Simulation summary

## 4H-SiC, Cu dopant on a C site, 4H polytype, C k site, charge state +3, Cu relaxed off-site, free-carrier scattering neglected, defect concentration 1×10²⁰ cm⁻³
r²SCAN + T-matrix and Boltzmann transport results
remark: this method missed its lab check on dopants that give free carriers; the defect's scattering is probably a little low
mean phonon scattering rate at 2 THz due solely to defect-induced IFC changes: 0.48 ns⁻¹
mean phonon scattering rate at 3 THz due solely to defect-induced IFC changes: 3.0 ns⁻¹
mean phonon scattering rate at 4 THz due solely to defect-induced IFC changes: 18 ns⁻¹
mean phonon scattering rate at 6 THz due solely to defect-induced IFC changes: 240 ns⁻¹
mean phonon scattering rate at 8 THz due solely to defect-induced IFC changes: 130 ns⁻¹
mean phonon scattering rate at 12 THz due solely to defect-induced IFC changes: 180 ns⁻¹